Simulation summary

Cs2SeI4 (I4/mmm), -1.5% biaxial strain in the (001) plane by PET-OMAD-S+D3(BJ) (machine-learned potential) → energy relative to the unstrained cell 1.378 meV/atom, mean in-plane stress, positive in tension -0.362 GPa
Ga2Te3 (I41md), -0.75% biaxial strain in the (001) plane by PBEsol → energy relative to the unstrained cell 0.720 meV/atom, mean in-plane stress, positive in tension -0.454 GPa
MgInAlO4 (R3m), +2% uniaxial strain along [0001] by PBEsol → energy relative to the unstrained cell 2.625 meV/atom, uniaxial stress, positive in tension 3.942 GPa
zinc-blende BP (F-43m), -3.6% biaxial strain in the (111) plane by r2SCAN → energy relative to the unstrained cell 48.18 meV/atom, mean in-plane stress, positive in tension -19.56 GPa
ZrAl3-type InPd$_{3}$ (I4/mmm), [001] axis strained uniaxially by +2% by PET-OMat-S (machine-learned potential) → energy relative to the unstrained cell 1.348 meV/atom, uniaxial stress, positive in tension 1.292 GPa
PtHfSi (F$\bar{4}$3m), [001] axis strained by +2%, remaining dimensions unchanged by PBEsol → energy relative to the unstrained cell 4.835 meV/atom, uniaxial stress, positive in tension 4.637 GPa
rhombohedral lanthanum aluminate (R$\bar{3}$c), under biaxial strain of -4.5% in the (0001) plane, other dimensions fixed by PBEsol → energy relative to the unstrained cell 73.53 meV/atom, mean in-plane stress, positive in tension -27.11 GPa
B$_{4}$P$_{3}$Sb (Amm2), [001] axis strained by +1.5%, remaining dimensions unchanged by PET-MAD-S 1.6 (machine-learned potential) → energy relative to the unstrained cell 2.610 meV/atom, uniaxial stress, positive in tension 4.213 GPa